Computed values

compound & system & theory & remark & energy barrier for the surface reaction from the adsorbed initial state [eV] \\
\hline
Ir(111) surface reaction cyclo[CH(O)CH$_{2}$CH$_{2}$CHCHCH$_{2}$CH$_{2}$CH]* → 1,5-cyclooctadiene* + O* & cod: 1,5-cyclooctadiene & r2SCAN+rVV10//rev-vdW-DF2 & the same calculation in rev-vdW-DF2 missed its lab check & 1.07 \\